Calculated properties

Compound & Symmetry & System & Functional & Remark & Result & experimental value \\
\hline
trigonal Sn3SSeTe & P3m1, no. 156 & - & PET-OMat-S (machine-learned potential) & - & lowest q = 0 optical phonon frequency ν_opt (minus sign if imaginary) 42.95 cm⁻¹ & - \\
triclinic Rb2InBiBr4Cl2 & P1, no. 1 & - & HSE06 & - & D_calc 3.713 g cm⁻³; average nearest-neighbor distance 2.940 angstrom; unit-cell parameter a 8.036 angstrom; lattice parameter b 8.236 angstrom; unit-cell parameter c 8.134 angstrom; ⟨dNN⟩ for Cl 2.727 angstrom & - \\
rhombohedral ZnB2GeO6 & R-3, no. 148 & - & r²SCAN+rVV10 & - & ΔEf -2.22 eV per atom & - \\
MoWSeS3 & Cm & - & rVV10 & - & largest normal-mode wavenumber at the simulation cell's Brillouin-zone center 427.6 cm⁻¹; MoWSe4–MoWS4 mixing energy (P-6m2 endmembers as reference) 1.591 meV atom⁻¹ & - \\
rhombohedral Zr2VCr & R-3m, no. 166 & keeping the Zr2VMo lattice & HISS & - & magnetic moment 0.51 μB/atom & - \\
monoclinic ordered Fe5Si0.5Ge0.5 & C2/m, no. 12 & - & PBEsol+DMFT & - & largest paramagnetic-state d-shell local moment at long times 2.250 μ_B; maximum short-time (τ = 0) d-shell moment 2.558 μ_B & - \\
trigonal In2GaTeSe2 & P3m1, no. 156 & +1.6% [11-20] uniaxial strain & r²SCAN+D3(BJ) & - & strain averaged over the two transverse directions -0.440 % & - \\
Li3WO3F3 & R3 & - & PBEsol & - & static dielectric constant ε0 10.8 & - \\
tetragonal platinum(II) sulfide & P4_2/mmc, no. 131 & +2.25% shear deformation between [110] and [001] & revPBE0 & - & theoretical bandgap energy 2.39 eV & PtS (tetragonal, B17, P42/mmc): band gap 0.64 eV (polycrystal, thermal gap, p-type) \\
MoVTe4 & P-6m2 & -3% uniaxial strain along [1-100] & r²SCAN+rVV10 & - & strain averaged over the two transverse directions 0.752 % & - \\
trigonal TaMoS3Te & P3m1, no. 156 & -1% (0001) biaxial strain & rVV10 & without LO-TO splitting & highest Γ-point phonon frequency 420 cm⁻¹ & - \\
GeSi2 & I41/amd & at 1.5 GPa & HSE06 & - & theoretical bandgap energy 1.06 eV & - \\
trigonal Hf2N2S & P-3m1, no. 164 & - & PBEsol & - & V/N 13.9 Å³/atom & - \\
orthorhombic Hf2AlSiGe & Imm2, no. 44 & - & PBEsol & - & elastic-constant Debye temperature TD 372.9 K & - \\
rhombohedral Ba2Mg3Ag & R-3m, no. 166 & - & HSE06 & - & DOS near EF (about ±0.2 eV) 0.801 states/eV per atom & - \\
cubic InNbF6 & Fm-3m, no. 225 & - & SevenNet-0 (machine-learned potential) & without LO-TO splitting & highest Γ-point phonon frequency 610 cm⁻¹ & - \\
rhombohedral CdPbTe2 & R3m, no. 160 & - & vdW-DF2 & - & harmonic average of the effective mass of holes over crystal directions 0.653 m_e & - \\
TiSTe & C2/m & - & vdW-DF2 & without LO-TO splitting & highest Γ-point phonon frequency 317 cm⁻¹ & - \\
tetragonal KTiF2BrCl & I4/mmm, no. 139 & - & BLYP & - & DOS near EF (about ±0.4 eV) 0.420 states/eV per atom; near-EF spin polarization 95.77 %; max. atomic spin moment ms 0.949 μ_B & - \\
orthorhombic Y2Pd4AlGa3 & Amm2, no. 38 & - & PBEsol & - & V/N 17.9 Å³/atom & - \\
Ru2Cu & P63/mmc & - & PBEsol & - & DOS near EF (about ±0.2 eV) 1.148 states/eV per atom; direction-averaged Drude plasma frequency 6.862 eV; intraband plasma energy for polarisation parallel to the basal plane 7.384 eV; intraband plasma energy for polarisation parallel to the c axis 5.676 eV; ρ0λ averaged over transport directions 5.192 10⁻¹⁶ Ω m²; ab-plane ρ × λ 4.451 10⁻¹⁶ Ω m² & - \\
TaZrC2 & Pmmn & on the lattice of TaNbC2 & HSE12s+SOC & - & theoretical bandgap energy 0.00 eV & - \\
orthorhombic Sr6Cu2AuBi3 & Immm, no. 71 & keeping the Ca6Cu2AuBi3 lattice & r²SCAN+SOC & doubtful: the gap is so narrow that the bands may be crossed or inverted & theoretical bandgap energy 0.10 eV & - \\
tetragonal Nb5Fe & P4/mmm, no. 123 & - & r2SCAN & without LO-TO splitting & highest Γ-point phonon frequency 241 cm⁻¹ & - \\